First-principles data

[PBEsol at r2SCAN's lattice] gallium nitride, B–As defect pair (B(Ga)–As(N)), charge state 0, Cs symmetry: mean distance from B to 3 N neighbours (for the defect's B) = 1.629 Å